Calculated properties

Q: What does HSE06 on r2SCAN geometries give for a Ga atom (bonded to 4 O; 2.13 Å from the defect) at an O vacancy (charge 0; the missing O was bonded to 2 Ga and 1 Zn; nearest metals Zn at 1.5 Å, Ga at 1.8 Å, Ga at 2.1 Å, Zn at 3.1 Å and Zn at 3.3 Å) in amorphous oxide with a metal composition of In:Ga:Zn = 1:1:2 (remark: such values missed their lab check; a learned potential made the glass; includes a lasting rearrangement of the glass)?
A: The ⁷¹Ga quadrupole coupling C_Q (eQV_zz/h) is 18.1 MHz.